Simulation summary

[r²SCAN+rVV10] CaGe3Te4 in R3m: density = 5.44 g/cm³, energy above competing phases = 52 meV/atom, cohesive energy = 3.53 eV/atom